DFT results

Crystal	Symmetry	System	Theory	Remark	Result
diamond cubic Si	Fd-3m	interstitial Fe next to interstitial H, net spin 2 μB at charge +1 and 3 μB at charge 0, in a metastable form at charge +1	hybrid DFT (HSE06)	-	transition level above valence band (+1/0) 0.20 eV; transition level below conduction band (+1/0) 0.94 eV
monoclinic tungsten trioxide	P2₁/c, No. 14	boron substituting for oxygen, 4e Wyckoff site, 2 W neighbours, mean distance 1.91 Å	hybrid DFT (HSE06)	a lower state may be missing; a less sure level; may be too shallow; an unsure finite-size correction; the host's gap is unsure	transition level above valence band (+5/+4) 2.80 eV; transition level below conduction band (+5/+4) 0.30 eV
YAG (Y3Al5O12)	Ia-3d	N on O's site	r²SCAN with HSE06 band edges	an unsure finite-size correction; the host's gap may be too narrow; this method missed its lab check	transition level above valence band (+4/+1) 1.44 eV; transition level below conduction band (+4/+1) 4.81 eV
single sodium atom adsorbed on a suspended InSe monolayer	-	-	r²SCAN+rVV10	a shallow level, mostly set by the cell's size; depends on the cell's size; such values missed their lab check	transition level above valence band (+1/0) 1.72 eV; transition level below conduction band (+1/0) 0.35 eV; transition level relative to the vacuum level (+1/0) -4.55 eV